Computed values

According to phonons alone in r2SCAN, at 300 K, monoclinic Ti3NbC (space group C2/m) has a mean free path of electrons at 300 K in r2SCAN, with any correction for spin-orbit coupling of 1.7 nm and a phonon-limited resistivity at 300 K of 110.12 μΩ cm.
According to phonons alone in r2SCAN, at 300 K, ScCu2 (space group I4/mmm) has a mean free path of electrons at 300 K in r2SCAN, with any correction for spin-orbit coupling of 11.7 nm and a phonon-limited resistivity at 300 K of 12.72 μΩ cm.
According to phonons alone in r2SCAN, at 300 K, tetragonal Ba5Mg4Ag4 (space group I4/m) has a mean free path of electrons at 300 K in r2SCAN, with any correction for spin-orbit coupling of 3.6 nm and a phonon-limited resistivity at 300 K in r2SCAN, with any correction for spin-orbit coupling of 74.84 μΩ cm.
At the the Boltzmann equation for a metal (on r2SCAN's electron-phonon coupling, with PBEsol's spin-orbit correction) level, Ta4N5 (space group I4/m) shows a mean free path of electrons at 300 K in r2SCAN, with any correction for spin-orbit coupling of 3.0 nm, a phonon-limited resistivity at 300 K in r2SCAN, with any correction for spin-orbit coupling of 80.07 μΩ cm, a resistivity at 300 K of a square wire 8 nm wide in r2SCAN, with any correction for spin-orbit coupling of 54.4 μΩ cm, a Drude lifetime of the electrons at 300 K in r2SCAN, with any correction for spin-orbit coupling of 2.2 fs, a ratio of the highest to the lowest resistivity by direction of 2.43 and a phonon-limited resistivity at 300 K along the best direction of 48.69 μΩ cm.
According to the Boltzmann equation for a metal (on r2SCAN's electron-phonon coupling, with PBEsol's spin-orbit correction), tetragonal La2Te (space group I4/mmm) has a mean free path of electrons at 300 K in r2SCAN, with any correction for spin-orbit coupling of 3.1 nm, a phonon-limited resistivity at 300 K of 68.62 μΩ cm, a resistivity at 300 K of a square wire 8 nm wide in r2SCAN, with any correction for spin-orbit coupling of 72.8 μΩ cm, a Drude lifetime of the electrons at 300 K in r2SCAN, with any correction for spin-orbit coupling of 6.2 fs, a ratio of the highest to the lowest resistivity by direction in r2SCAN, with any correction for spin-orbit coupling of 2.98 and a phonon-limited resistivity at 300 K along the best direction in r2SCAN, with any correction for spin-orbit coupling of 53.42 μΩ cm.
According to the Boltzmann equation for a metal (on r2SCAN's electron-phonon coupling, with PBEsol's spin-orbit correction), half-Heusler MgPdSb (space group F-43m) has a mean free path of electrons at 300 K in r2SCAN, with any correction for spin-orbit coupling of 11.2 nm, a phonon-limited resistivity at 300 K of 11.22 μΩ cm, a resistivity at 300 K of a square wire 8 nm wide in r2SCAN, with any correction for spin-orbit coupling of 23.6 μΩ cm, a Drude lifetime of the electrons at 300 K in r2SCAN, with any correction for spin-orbit coupling of 11.9 fs, a ratio of the highest to the lowest resistivity by direction in r2SCAN, with any correction for spin-orbit coupling of 1.00 and a phonon-limited resistivity at 300 K along the best direction in r2SCAN, with any correction for spin-orbit coupling of 11.22 μΩ cm.
According to phonons alone in r2SCAN, at 300 K, orthorhombic Ti3GaO (space group Cmcm) has a mean free path of electrons at 300 K in r2SCAN, with any correction for spin-orbit coupling of 2.8 nm and a phonon-limited resistivity at 300 K in r2SCAN, with any correction for spin-orbit coupling of 54.62 μΩ cm.
In the lab, V3B2 (P4/mbm) shows a resistivity of 19 μΩ cm. At the phonons alone in r2SCAN, at 300 K level, tetragonal V3B2 (space group P4/mbm) shows a mean free path of electrons at 300 K in r2SCAN, with any correction for spin-orbit coupling of 15.5 nm and a phonon-limited resistivity at 300 K of 9.70 μΩ cm.
At the the Boltzmann equation for a metal (on r2SCAN's electron-phonon coupling, with PBEsol's spin-orbit correction) level, rhombohedral Hf2ZnAl3 (space group R-3m) shows a mean free path of electrons at 300 K in r2SCAN, with any correction for spin-orbit coupling of 14.1 nm, a phonon-limited resistivity at 300 K of 15.72 μΩ cm, a resistivity at 300 K of a square wire 8 nm wide in r2SCAN, with any correction for spin-orbit coupling of 37.1 μΩ cm, a Drude lifetime of the electrons at 300 K in r2SCAN, with any correction for spin-orbit coupling of 29.0 fs, a ratio of the highest to the lowest resistivity by direction in r2SCAN, with any correction for spin-orbit coupling of 1.10 and a phonon-limited resistivity at 300 K along the best direction in r2SCAN, with any correction for spin-orbit coupling of 15.23 μΩ cm.
At the the Boltzmann equation for a metal (on r2SCAN's electron-phonon coupling, with PBEsol's spin-orbit correction) level, orthorhombic ZrAuZn2 (space group Cmcm) shows a mean free path of electrons at 300 K in r2SCAN, with any correction for spin-orbit coupling of 5.8 nm, a phonon-limited resistivity at 300 K in r2SCAN, with any correction for spin-orbit coupling of 28.10 μΩ cm, a resistivity at 300 K of a square wire 8 nm wide in r2SCAN, with any correction for spin-orbit coupling of 32.2 μΩ cm, a Drude lifetime of the electrons at 300 K of 8.9 fs, a ratio of the highest to the lowest resistivity by direction in r2SCAN, with any correction for spin-orbit coupling of 1.51 and a phonon-limited resistivity at 300 K along the best direction in r2SCAN, with any correction for spin-orbit coupling of 22.70 μΩ cm.
At the the Boltzmann equation for a metal (on r2SCAN's electron-phonon coupling, with PBEsol's spin-orbit correction) level, permingeatite (Cu3SbSe4) shows a mean free path of electrons at 300 K in r2SCAN, with any correction for spin-orbit coupling of 7.4 nm, a phonon-limited resistivity at 300 K in r2SCAN, with any correction for spin-orbit coupling of 84.01 μΩ cm, a resistivity at 300 K of a square wire 8 nm wide in r2SCAN, with any correction for spin-orbit coupling of 128.1 μΩ cm, a Drude lifetime of the electrons at 300 K in r2SCAN, with any correction for spin-orbit coupling of 20.3 fs, a ratio of the highest to the lowest resistivity by direction in r2SCAN, with any correction for spin-orbit coupling of 1.49 and a phonon-limited resistivity at 300 K along the best direction in r2SCAN, with any correction for spin-orbit coupling of 74.77 μΩ cm.
According to phonons alone in r2SCAN, at 300 K, B11 TiAg (space group P4/nmm) has a mean free path of electrons at 300 K in r2SCAN, with any correction for spin-orbit coupling of 19.0 nm and a phonon-limited resistivity at 300 K in r2SCAN, with any correction for spin-orbit coupling of 10.38 μΩ cm.
At the phonons alone in r2SCAN, at 300 K level, tetragonal Ti4N5 (space group I4/m) shows a mean free path of electrons at 300 K in r2SCAN, with any correction for spin-orbit coupling of 2.9 nm and a phonon-limited resistivity at 300 K in r2SCAN, with any correction for spin-orbit coupling of 76.22 μΩ cm.
At the phonons alone in r2SCAN, at 300 K level, NaPd2In4 (space group P4/mmm) shows a mean free path of electrons at 300 K in r2SCAN, with any correction for spin-orbit coupling of 10.0 nm and a phonon-limited resistivity at 300 K in r2SCAN, with any correction for spin-orbit coupling of 12.66 μΩ cm.
According to the Boltzmann equation for a metal (on r2SCAN's electron-phonon coupling, with PBEsol's spin-orbit correction), orthorhombic Hf3BN2 (space group Immm) has a mean free path of electrons at 300 K in r2SCAN, with any correction for spin-orbit coupling of 9.1 nm, a phonon-limited resistivity at 300 K in r2SCAN, with any correction for spin-orbit coupling of 16.59 μΩ cm, a resistivity at 300 K of a square wire 8 nm wide in r2SCAN, with any correction for spin-orbit coupling of 22.1 μΩ cm, a Drude lifetime of the electrons at 300 K of 10.67 fs, a ratio of the highest to the lowest resistivity by direction in r2SCAN, with any correction for spin-orbit coupling of 1.43 and a phonon-limited resistivity at 300 K along the best direction in r2SCAN, with any correction for spin-orbit coupling of 13.89 μΩ cm.
At the phonons alone in r2SCAN, at 300 K level, tetragonal YZr2N3 (space group I4/mmm) shows a mean free path of electrons at 300 K in r2SCAN, with any correction for spin-orbit coupling of 5.3 nm and a phonon-limited resistivity at 300 K in r2SCAN, with any correction for spin-orbit coupling of 22.69 μΩ cm.